First-principles data

| compound | method | remark | breaking C–C bond length in the transition state [Å] | magnitude of the TS imaginary frequency with the slab atoms held fixed [cm^-1] | net atomic Bader charges summed over the adsorbate in the transition state [e] | ΔZPE‡ (forward) [eV] |
|---|---|---|---|---|---|---|
| breakdown of CC(O)O already adsorbed on rhodium (211) into CO2* and adsorbed C | rev-vdW-DF2 | - | 2.08 | 460 | -0.75 | -0.07 |
| breakdown of CH2CHCHCO already adsorbed on iridium (211) into CH2CHCH* and CO* | rev-vdW-DF2 | the saddle is mainly another motion than the bond's breaking | 1.53 | 32 | -0.28 | -0.01 |